Simulation summary

formula  symmetry  case  functional  remark  result
amorphous Ga-Zn-O with Ga:Zn = 1:1  -  Ga atom (bonded to 5 O; 3.31 Å from the defect) at interstitial H (charge -1; as a hydroxyl; nearest metals Zn at 2.3 Å, Zn at 2.5 Å, Zn at 2.6 Å, Zn at 2.6 Å and Ga at 2.8 Å)  HSE06 on r2SCAN geometries  such values missed their lab check; a learned potential made the glass; metals trap two of the electrons  quadrupole coupling C_Q of ⁷¹Ga 10.9 MHz
titanium(III) nitride (TiN)  No. 225  close-packed A-type ledge, whose riser is a square microfacet, on the (111) face (titanium termination), single-layer height, without reconstruction  r2SCAN+rVV10 on rescaled PBEsol geometries  this method missed its lab check; a single point with large forces left, so relaxing it would change the energy; run without spin, though a magnetic state lies lower; the unreconstructed terrace may be unstable against steps  step formation energy per length (extrapolated to an isolated step from terraces 4.3 to 12.0 Å wide) -333.4 meV/Å